Calculated properties

Task: estimate the harmonic transition-state theory on optB88-vdW//rev-vdW-DF2 result for the reaction CH3C(O)O* + O* → CH2C(O)O* + OH* on the Ir(100) surface (remark: the same calculation in rev-vdW-DF2 missed its lab check on barriers; the barrier may be too low, as DFT didn't follow the whole path).
Answer: log10 of the backward rate constant in s⁻¹ (300 °C, per site at unit coverages) 3.2

Q: What does harmonic transition-state theory on r²SCAN+rVV10//rev-vdW-DF2 give for the reaction Ni(CH3N(CH3)CH2C(CH3)O)(dmap)* → Ni(dmap)* + CH3N(CH3)CH2C(CH3)O* on Al-terminated NiAl(100) (dmap: 1-dimethylamino-2-propoxide) (remark: the same calculation in rev-vdW-DF2 missed its lab check on barriers; an earlier saddle may be higher)?
A: The log10 of the backward rate constant in s⁻¹ (300 °C, per site at unit coverages) is -1.7.